{"compound": "KNp2Te6", "space_group": "Immm", "method": "PBEsol", "first-shell Np bond distance (max.) [Å]": 3.143}
{"compound": "NpSi2", "space_group": "C2/c", "system": "+3.6% uniaxial strain along [010]", "method": "PBEsol", "first-shell Np bond distance (max.) [Å]": 3.078, "average Poisson strain [%]": -0.579}